{"formula": "trigonal TePBr", "sg": "P3m1, no. 156", "xc": "LDA", "effective mass of electrons [m0]": 0.22}
{"formula": "tetragonal HfPb2O4", "sg": "P42/mbc, no. 135", "xc": "PBEsol", "effective mass of electrons [m0]": 0.50}